Calculated properties

crystal, system, method, remark, net spin magnetic moment in charge state +3 [μB], "shortest bond distance from the Al atom, to a neighbouring O, charge state +3 [Å]", "Q(Al) from IAO analysis, charge state +3 [e]", "maximum Hirshfeld spin moment on a single atom (Al), charge state +3 [μB]"
substitutional Al on a threefold-coordinated C site with three Si neighbors near the 4H-SiC/SiO2 interface (polar faces), "0.9 Å deep in 4H-SiC, interface 2, C-face (000-1) 4H-SiC/SiO2", HSE06 hybrid DFT, one site in one model; its depth differs with its charge, 1, 1.877, 0.90, 0.51